Simulation summary

## Ni2Pd3 (R-3m, No. 166)
r2SCAN meta-GGA results
magnetic moment: 0.0 μB per atom

## Nd2EuVSe6 (P-3m1)
r2SCAN meta-GGA results
remark: 4f moments left out; the magnetic order is undecided
magnetic moment: 0.9 μB per atom